Calculated properties

According to GGA-PBEsol, GaSc2N3 (Cmcm) (Cmcm configuration, 44% heteroatomic pairs) has an energy relative to the Amm2 order of -27.03 meV/atom.
According to PET-OMAD-S (machine-learned potential), RbTlAu2I4 (I222) has an energy of formation of -0.62 eV/atom.
According to GGA-PBEsol, LaTaSbO6 (P312) has a density of states within about 0.2 eV of the Fermi level of 0.467 states/eV per atom.
According to mBJ, Pb2Ti3O8 (C2/m) has a mean electron mass of 1.79 m_e.
At the AM05 level, Sr2CdPBi (P4/mmm) shows a density of states within about 0.2 eV of the Fermi level of 0.256 states/eV per atom.
According to rVV10, C14H16As2S6 (P-1) (under 4 GPa pressure) has a volume of 10.1 Å³/atom.
At the HSE level, Sr2BiI (R-3m) (P2/m configuration, 50% heteroatomic pairs) (remark: doubtful: it includes the strain energy of another functional's geometry) shows an energy relative to the R-3m order of -0.003 meV/atom.
At the r²SCAN+SOC level, HfPd6Al (Amm2) shows a density of states within about 0.4 eV of the Fermi level of 0.436 states/eV per atom.